DFT results

r2SCAN meta-GGA predicts that Pd at the coincidence interface of Mo(110) with Al-terminated α-Al2O3(0001) (most stable site, one solute atom per 0.77 nm², matched at 11:4 surface cells, rotated by 7.1°, Al2O3 strained by 2.4% and -3.9%) (remark: an idealized interface, with no sites tried inside the Al2O3) has a shortest Pd-Al distance from the solute of 2.75 Å, a shortest Pd-Mo distance from the solute of 2.75 Å, a shortest Pd-O distance from the solute of 3.34 Å, a Bader charge of the Pd solute of -1.11 e and a Voronoi volume of the Pd solute of 17.9 Å³.